TaRuCoMg in F-43m; PET-OMat-S (machine-learned potential); polycrystalline longitudinal elastic wave velocity v_l: 5.487 km s⁻¹; transverse sound velocity v_t of the polycrystalline aggregate: 3.038 km s⁻¹; elastic-constant Debye temperature T_D: 412.8 K
PtAlSn in F-43m; PET-OMAD-S (machine-learned potential); Hill-averaged shear modulus G_H: 29.41 GPa; E_VRH: 81.49 GPa; elastic tensor component C11: 150.5 GPa; elastic tensor component C12: 102.3 GPa; elastic tensor component C44: 33.59 GPa; Poisson's ratio (Voigt–Reuss–Hill average): 0.385
AuSiP2 in P-4m2; r2SCAN-L; average volume per atom: 20 Å³ per atom
Cs4Ag2CuAuTe4 in Imm2; rev-vdW-DF2; average volume per atom: 37 Å³ per atom
Y3NiAg2 in P4/mmm; r²SCAN; average volume per atom: 22 Å³ per atom
Zn2HfO4 in Imma; r²SCAN (remark: without LO-TO splitting); top zone-centre optical mode: 680 1/cm
NbCo2Zn in Fm-3m, -1.2% biaxial strain in the (001) plane; LDA; density of states within about 0.2 eV of the Fermi energy: 0.885 states/eV per atom; average band velocity magnitude at E_F: 2.283 10⁵ m/s; max. atomic spin moment m_s: 0.000 μ_B
B6O in R-3m, at 4 GPa; PBEsol; calculated direct gap E_g,dir: 1.869 eV
BaSeWO6 in P3; PBEsol; wavenumber of the lowest-lying optical phonon at the Brillouin zone centre (negative if imaginary): 71.59 1/cm; average electronic part of the relative permittivity: 3.909; directionally averaged long-wavelength refractive index: 1.977; optical birefringence (extraordinary minus ordinary): -0.333
Au2InBi2Sb in P-4m2; optB88-vdW; density of states within about 0.4 eV of the Fermi energy: 0.437 states/eV per atom
YAgGa in P-6m2; r²SCAN; c-axis resistivity–mean free path product: 17.64 10⁻¹⁶ Ω m²
HgZn3OTe3 in R3m; PBEsol; formation enthalpy: -0.3 eV/atom
Cu2CdGeTe4 in I-42m, at 2 GPa; r2SCAN0 (remark: doubtful); calculated band gap: 1.5 eV
ordered In0.75Al0.25P0.5Sb0.5 in Pmm2; PET-OMat-S+D3(BJ) (machine-learned potential); formation enthalpy: -0.1 eV/atom
Mg4ZnO5 in R-3m, at 3 GPa; PBEsol; average volume per atom: 9 Å³ per atom
K2TeCl4 in I4/mmm; r²SCAN; formation enthalpy: -1.5 eV/atom
InGa2P2As in Imm2; PBE0+SOC; calculated band gap: 2.1 eV
GdNiAs in P6_3/mmc; PBEsol+U; average volume per atom: 18 Å³ per atom
B5P3Sb2 in R3m; PBEsol; average volume per atom: 14 Å³ per atom
ordered PbSnSe0.5Te1.5 in R3m, -1% biaxial strain in the (0001) plane; r²SCAN; wavenumber of the lowest-lying optical phonon at the Brillouin zone centre (negative if imaginary): 27.44 1/cm
YNi4Sn in Cmmm; MS1; density of states within about 0.2 eV of the Fermi energy: 0.727 states/eV per atom
Tl2BaSn2Te4 in C2/m; r2SCAN+SOC; formation enthalpy: -0.6 eV/atom
Ti2B in R3m; r²SCAN; density of states within about 0.2 eV of the Fermi energy: 0.670 states/eV per atom; Drude ħω_p (rms average over x, y and z): 3.083 eV; free-carrier plasma energy in the ab plane: 3.593 eV; intraband plasma frequency ω_p (E ∥ c): 1.643 eV; direction-averaged ρλ: 15.02 10⁻¹⁶ Ω m²; ρλ perpendicular to the c-axis: 11.35 10⁻¹⁶ Ω m²
GdVO4 in P4/nbm, -3% uniaxial strain along [110], other dimensions held; PBEsol+U; max. atomic spin moment m_s: 6.846 μ_B
rutile SnO2, +1.5% biaxial strain in the (100) plane, other dimensions held; rigid-ion Morse (force field); wavenumber of the lowest-lying optical phonon at the Brillouin zone centre (negative if imaginary): 167.4 1/cm
InGaTe3 in Cmc2_1, +4.5% uniaxial strain along [100]; PET-MAD-S 1.6+D3(BJ) (machine-learned potential); wavenumber of the lowest-lying optical phonon at the Brillouin zone centre (negative if imaginary): 19.92 1/cm
NbVF6 in I4/mmm, +1% uniaxial strain along [110]; PBEsol; lattice parameter a: 5.669 Å; cell parameter along the c axis: 7.909 Å; crystallographic density D_x: 3.369 g/cc; mean nearest-neighbor separation: 1.985 Å; shortest Nb nearest-neighbour distance: 1.983 Å; first-shell Nb bond distance (max.): 2.021 Å
3R graphite (C), at 4.5 GPa; GFN1-xTB (tight binding) (remark: doubtful: the k-mesh, or the interpolation on it, may be too coarse; without LO-TO splitting); top zone-centre optical mode: 1506 1/cm; vs observed: C (diamond, Fd-3m) at ambient pressure: highest zone-centre phonon 1332 cm⁻¹ (single crystal, T2g, Raman)
In4Ga3P3As4 in R3m, -3% uniaxial strain along [0001]; PBEsol; wavenumber of the lowest-lying optical phonon at the Brillouin zone centre (negative if imaginary): 28.68 1/cm
NbMn4Pb in F-43m; LDA (remark: doubtful); formation enthalpy: 0.2 eV/atom
C2INO in P-1, at 8 GPa; rVV10 (remark: without LO-TO splitting); top zone-centre optical mode: 2178 1/cm
In4AlGaN6 in Pm, +1% uniaxial strain along [100]; PBEsol; wavenumber of the lowest-lying optical phonon at the Brillouin zone centre (negative if imaginary): 75.93 1/cm